| formula | case | functional | result |
|---|---|---|---|
| MoPt2-type WPt2(010) slab | 9.9 Å slab | DFT (PBEsol) | mean density of states in a window of roughly ±0.2 eV centred on EF 0.829 states/eV per atom |
| RuCuAl4 | (100) slab, roughly 12 angstroms thick | hybrid DFT (HSE06) | calculated band gap 0.00 eV |